Simulation summary

[MS-B86bl] MgLaRu (space group P31m), gold-on-ruthenium substitution (Au_Ru) (next to 3 La and 6 Mg), 1 in 9 (remark: doubtful: it includes the strain energy of another functional's geometry): energy of substitution = -2.53 eV